First-principles data

COS adsorbed on Si(111), with one H on each top Si atom, coverage 0.87 per nm², intact by ωB97M-V//r2SCAN+rVV10 (remark: not checked against measurements) → adsorption energy (negative if bound) -0.20 eV
clean Cu(110) + 8.4 Cl/nm², recoil ejection of Cu from the surface, kick along the outward normal to the Cu atom, which has 7 Cu-Cu and 2 Cu-Cl bonds to the surface and lies 1.82 Å below the highest atom, 0.72 nm² cell at 0 K, one trajectory after a recoil of 6.24 eV, the departing fragment being the kicked atoms with any ligands that hung on them, less any that have broken away by r2SCAN molecular dynamics → kinetic energy of the departing fragment along the normal (at 13.57 fs) 5.52 eV, kinetic energy of the departing fragment along the normal (at 24.92 fs) 4.70 eV, kinetic energy of the departing fragment along the normal (at 39.51 fs) 4.25 eV, kinetic energy of the departing fragment along the normal (at 52.2 fs) 3.88 eV, kinetic energy of the departing fragment along the normal (at 68.5 fs) 3.19 eV, kinetic energy of the departing fragment along the normal (at 86.95 fs) 2.31 eV
the gas-phase protolysis Rh(CH2CHCHCH2)Cp + CH3CH2OH → Rh(CH2CHCHCH2)(CH3CH2O) + CpH by transition-state theory with Eckart tunneling on ωB97M-V//ωB97X-D3(BJ) (remark: this method missed its lab check on rates) → log10 of the rate constant in cm³ molecule⁻¹ s⁻¹ (100 °C, high-pressure limit) -34.3, log10 of the rate constant in cm³ molecule⁻¹ s⁻¹ (200 °C, high-pressure limit) -30.0, log10 of the rate constant in cm³ molecule⁻¹ s⁻¹ (300 °C, high-pressure limit) -27.4, log10 of the rate constant in cm³ molecule⁻¹ s⁻¹ (400 °C, high-pressure limit) -25.4
(0001)-oriented wurtzite Zn0.67Mg0.33O between short-circuited nitrogen-terminated VN(111) electrodes, t_FE = 8 cation layers, ordered alloy (minority-cation zigzag chains), B1-VN strained to match the FE, single domain, abrupt electrode/FE interfaces by r2SCAN+rVV10 (remark: not checked against measurements; an electrode reconstructed) → out-of-plane zero-field polarization of the structure in the film's middle (counted from the layered hexagonal structure) 83.9 μC/cm², electric displacement field in the film's middle 84.9 μC/cm², out-of-plane strain in the film's middle (relative to the bulk at the same in-plane lattice) 0.1 %
clean AlAs(110), band of the skeletal bend at C bonded to As and three C (mixed with the rock of CH3 bonded to C; the lower in wavenumber of 2 such; 2 modes per cell) at the reacting site after the step AsH2C(CH3)3(g) → AsHC(CH3)3* + H* (at two bonded surface atoms (bare Al and bare As)), 1.4 nm² cell by r2SCAN+rVV10 (remark: the product may have lower forms) → harmonic wavenumber of the band's lowest mode 385 cm-1, harmonic wavenumber of the band's highest mode 390 cm-1
an O vacancy near the interface of orthorhombic HfO2(100) on amorphous SiO2, 0.3 Å into the orthorhombic HfO2 from interface 1, at a site bonded to 2 Hf + 1 Si by r²SCAN (remark: one site in one model; the same calculation in HSE06 missed its lab check) → effective correlation energy U (charge -1) 0.16 eV
SiO2 layer on Si(001), Si dangling bond (backed by three Si, a centre of the Pb family) near the interface, 0.9 Å into the Si from interface 1, total charge 0, reaction: Si-H + H′2 → Si-H′ + HH′ by RPBE (remark: one path at one site in one model; the same calculation in HSE06 missed its lab check) → forward barrier 2.55 eV, reverse barrier 2.37 eV, reaction energy (final less initial state) 0.18 eV
N on O's site near the interface of SiO2 on the polar faces of GaN, 1.2 Å into the amorphous SiO2 from interface 2, the N face, (000-1), of GaN against SiO2, at a site bonded to 2 Si by HSE (remark: one site in one model) → net spin moment (charge state +1) 0.00 μB, length of the N atom's shortest bond, to N (charge state +1) 1.477 Å, intrinsic atomic orbital (IAO) charge of the N atom (charge state +1) -0.77 e
Ge(111), with one H on each top Ge atom, reaction Ge-H* + Si2Cl6 → Ge-Si(SiCl3)Cl2* + HCl (ligand exchange on a hydrogen-ended surface; SiCl3 = trichlorosilyl), 1.25 nm² cell by rev-vdW-DF2//r2SCAN+rVV10 (remark: not checked against measurements) → activation barrier (from the adsorbed state) 1.90 eV, transition-state energy (relative to the separated reactants) 1.58 eV, reverse barrier (from the adsorbed products) 1.47 eV, overall barrier (largest rise from any state to a later one, desorption included) 1.90 eV
hydroxylated α-Al2O3(0001) (15.3 bridging OH/nm²), Fe atom (in C4FeO4; bonded to 4 C, and to O of the surface) of the adsorbed product of the step Fe(CO)5 → Fe(CO)4* + CO, surface coverage 0.73 nm⁻² by HSE06 ΔSCF on r2SCAN+rVV10 geometries (remark: its lab check passed, but had no case like this; its calibration, in a metal, may not carry over; the product may have lower forms; less sure, as electrons probably drifted into a level that the hole pulls down; less sure for a transition metal in a compound) → core-level Fe 2p3/2 binding energy (from the vacuum level of the adsorbate-free surface, calibrated to one measured line) 713.62 eV
a-InGaZnO4 (6.9 OH/nm²), surface O atom (bonded to Ga and In, and to Ga of the adsorbate; 0.4 Å below the adsorbate-free surface's top heavy atom; one of 2 alike) beside the adsorbed product of the step O-H* + O-GaEt2* → (O)2GaEt* + C2H6 (earlier: GaEt3 binds at O-H and loses Et as C2H6), surface coverage 0.86 nm⁻² by r2SCAN on r2SCAN+rVV10 geometries (remark: one small patch, and a learned potential made the glass; the surface is metastable, as it has a lower form; the product may have lower forms) → Bader charge of O (ground state) -1.23 e, Bader charge of O (with the core hole, counting its charge) -0.76 e, range of the initial-state O 1s shifts over the like atoms (highest less lowest) 0.07 eV
an O vacancy with added 2 H near the interface of amorphous SiO2 on β-Ga2O3(-201), 1.0 Å into the β-Ga2O3 from interface 1 by r²SCAN (remark: one site in one model; not checked against measurements) → binding energy (positive if bound) relative to 2 separate atoms of interstitial H 5.2 Å into the β-Ga2O3 (Fermi level at the CBM of β-Ga2O3) 1.65 eV
amorphous In-Zn oxide (In:Zn = 1:2), O atom (bonded to 2 In and 2 Zn; 2.57 Å from the defect) at interstitial H (charge -1; as a hydroxyl; nearest metals Zn at 2.5 Å, Zn at 2.6 Å, Zn at 2.6 Å, In at 2.7 Å and In at 2.7 Å) by r²SCAN (remark: such values missed their lab check; a learned potential made the glass; it may ionize in a larger cell; metals trap two of the electrons, and in HSE06 such forms are almost never as stable as charge +1; includes a lasting rearrangement of the glass) → quadrupole coupling C_Q of ¹⁷O -2.47 MHz, field-gradient asymmetry η 0.58
cubic diamond (carbon), O_{C}–Sn_{C} center, charge -1, spin 1/2, about C1 symmetry, nucleus: Sn with 1 O at 1.84 Å and 7 C at 1.92 to 2.56 Å, part of the defect, 2.52 Å from the atom with the most spin by DD-PBE0 on HSE06 geometries (remark: the isotropic part lacks core polarization) → isotropic ¹¹⁹Sn hyperfine coupling a 183 MHz, axial ¹¹⁹Sn hyperfine coupling b (A∥ = a + 2b) -6.55 MHz
decomposition of surface-bound N2H4 to surface-bound NH2NH and H on Mo(110) with 2.9 coadsorbed (CH3)3CN per nm², supercell area of 1.75 nm² by harmonic transition-state theory on rev-vdW-DF2 (remark: this method missed its lab check on clean surfaces' barriers) → log10 of the forward rate constant in s⁻¹ (200 °C) 9.7, log10 of the forward rate constant in s⁻¹ (300 °C) 10.3, log10 of the forward rate constant in s⁻¹ (400 °C) 10.7, log10 of the backward rate constant in s⁻¹ (300 °C, per site at unit coverages) -3.6
α-quartz silica (No. 154), Ge_{Si}–Na_{i} center, net spin moment: 0 μB for charge +1, 1 μB for charge 0, metastable defect configuration for charge +1 by DD-r2SCAN (remark: one charge is never the lowest (negative U); one vibration describes it poorly; from an extrapolated curve; such barriers missed their lab check, and real ones can be far lower) → classical capture barrier from the configuration-coordinate curves (electron capture at charge +1) 0.00 eV, Marcus capture barrier (electron capture at charge +1) 0.00 eV, Marcus capture barrier (hole capture at charge 0) 1.66 eV
pentatitanium trisilicide (No. 193), Cr diffusion by exchange with a vacancy, occupying the Ti lattice site, associated with a missing Ti atom by r²SCAN (remark: this method missed its lab check) → activation energy of diffusion at a fixed vacancy concentration 3.08 eV
defect complex of an oxygen vacancy and an added hydrogen atom near the a-Al2O3/a-SiO2 heterointerface, at a depth of 0.5 Å in amorphous SiO2 from interface 1 by HSE (remark: one site in one model; includes a wider rearrangement of the stack; an unsure charge correction; this method missed its lab check) → transition level above valence band of amorphous Al2O3 (+1/-1) 4.22 eV
SiH4* → SiH3* + H* on Si-terminated CoSi2(111) with 2.7 Cp nm⁻² preadsorbed, supercell area of 1.49 nm² by r2SCAN+rVV10//rev-vdW-DF2 (remark: the same calculation in rev-vdW-DF2 missed its lab check on clean surfaces' barriers; the barrier may be too high, as the path starts above the reactants' lowest state; the layer rearranges into a higher form than its reference, and a lower one may exist; the search may have missed a lower arrangement of the layer; the saddle is mainly another motion than the bond's breaking) → activation barrier from the adsorbed reactant 0.91 eV, reverse activation barrier from the separately adsorbed products 1.70 eV, energy of the transition state relative to the gas-phase reactant 0.67 eV
(10-10) surface of fluorinated wurtzite-type ZnO, 11.9 F atoms/nm², ligand transfer F* + HfCl4 → Cl* + HfFCl3, which hands Cl to a top Zn atom (originally bonded to 4 F and 1 O), 1.34 nm² supercell by rev-vdW-DF2//r2SCAN+rVV10 (remark: not checked against measurements; the surface is metastable, as it has a lower form) → adsorption energy before reaction (negative if bound) -1.61 eV, reaction energy (from the separated reactants to the separated products) -0.73 eV, reaction energy (from the separated reactants to the adsorbed products, before desorption) -1.63 eV, desorption energy of the gaseous product 0.89 eV
gas-phase dissociation LaH(NMe2)2 → La(NMe2)2 + H by B2GP-PLYP-D3(BJ)//ωB97X-D3(BJ) (remark: not checked against measurements) → bond dissociation energy at 0 K 2.78 eV
Ga7AlAs8 (No. 216), Zr_{Al}, alloy with an ordered atomic arrangement by DD-RSH-CAM (remark: spin-orbit coupling matters here, and is left out; less sure for a partly filled d or f shell; this method missed its lab check) → transition level above valence band (+1/0) 1.15 eV, transition level below conduction band (+1/0) 0.56 eV
InGaZnO4 (R3m) containing 1.4×10²¹ cm⁻³ of Tl_Zn defects (11.1% of Zn sites), Ga and Zn on separate crystal planes, periodically arranged neutral dopants, cell fixed to the undoped r2SCAN one, spin-orbit interaction omitted by LAK on r2SCAN geometries (remark: not checked against measurements) → shift on doping of the lowest level into which the conduction band edge splits -0.310 eV, spectral weight of the lowest level into which the conduction band edge splits 89 %, shift on doping of the second-lowest level into which the conduction band edge splits 1.558 eV, spectral weight of the second-lowest level into which the conduction band edge splits 10 %
alpha-gallium oxide, Re_{Ga} by HSE → zero phonon line (electron capture at charge +2) 2.41 eV, relaxation energy (electron capture at charge +2) 1.06 eV, mean phonon energy (electron capture at charge +2) 83 meV, lower bound on the Huang Rhys factor (electron capture at charge +2) 12.7, classical barrier to nonradiative capture (electron capture at charge +2) 0.43 eV, emission peak if radiative (electron capture at charge +2) 1.35 eV
(111) face of bare platinum, ordered monolayer of the carboxylic acid C7HF5O2 (R-COOH → RCOO* + ½ H2, R = pentafluorophenyl), 3 molecules/nm², 1 per cell by rev-vdW-DF2 → mean number of bonds to the surface 2 per molecule, mean bond length from the molecule's O to the surface's Pt 2.10 Å
ruthenium (No. 225), relaxed (111)[11-2] shear, constant hydrostatic P = 4 GPa, stress and strain measured from the pressurized state by r²SCAN → strain normal to the plane (at 1.4% shear strain) 0.0 %, strain normal to the plane (at 3.5% shear strain) 0.1 %, strain normal to the plane (at 7% shear strain) 0.2 %
hexagonal-phase La2O3(0001), bare, band of the antisymmetric C-H stretch of CH3 bonded to Si (the lower in wavenumber of 2 such; 5 modes per cell) at the reacting site after the step SiMe3(NMe2) → SiMe3* + NMe2*, 1.2 nm² surface cell by rev-vdW-DF2 (remark: such values missed their lab check in r2SCAN+rVV10; the product may have lower forms) → harmonic wavenumber (intensity-weighted mean) 2983 cm-1
surface reaction WOCl4_ad → WCl4_ad + O_ad on Si-terminated WSi2(112) (tetragonal phase) in the presence of 18.5 coadsorbed W per nm², supercell area of 1.24 nm² by rev-vdW-DF2 (remark: this method missed its lab check on clean surfaces' barriers; an adsorbed state may be short-lived; it may split as it lands; the barrier may be far too high, as the path may not begin at the reactant's lowest pose; the saddle has no imaginary mode on a rigid slab; the layer is metastable; further bonds break past the saddle) → activation barrier from the adsorbed reactant 0.78 eV
the reaction RuO(OH)* → RuO2* + H* on Al/Ru-terminated RuAl(110) by harmonic transition-state theory on optB88-vdW//rev-vdW-DF2 (remark: the same calculation in rev-vdW-DF2 missed its lab check on barriers) → log10 of the forward rate constant in s⁻¹ (200 °C) 4.4, log10 of the forward rate constant in s⁻¹ (300 °C) 6.0, log10 of the forward rate constant in s⁻¹ (400 °C) 7.1, log10 of the backward rate constant in s⁻¹ (300 °C, per site at unit coverages) 3.9
near-interface N vacancy in Al2SiO5/GaN(0001), 1.5 Å deep in GaN from interface 1, the Ga-polar (0001) face of GaN in contact with Al2SiO5, 4-fold Ga coordinated by TASK (remark: one site in one model; shallow levels aren't counted; the defect moves or rebonds away from this site; includes a wider rearrangement of the stack) → stable charge with the Fermi level at the VBM of GaN 3 e, stable charge with the Fermi level at the CBM of GaN -1 e
reaction Al(hfac)Cl* → AlCl* + hfac* on Al/Cu-terminated η2-CuAl(001) (axes b < c < a), hfac: hexafluoroacetylacetonate by optB88-vdW//rev-vdW-DF2 (remark: this method puts whole depositions too far uphill) → reaction energy (each species adsorbed separately) 0.98 eV
amorphous In-Ga oxide (In:Ga = 1:5), 12 In atoms, defect-free, quenched sample 3 by r²SCAN (remark: such values missed their lab check, which had only other elements; a learned potential made the glass) → mean size of the quadrupole coupling C_Q of ¹¹⁵In (over all) 209 MHz, mean size of the quadrupole coupling C_Q of ¹¹⁵In (over the 5 bonded to 5 O) 212 MHz, mean size of the quadrupole coupling C_Q of ¹¹⁵In (over the 7 bonded to 6 O) 207 MHz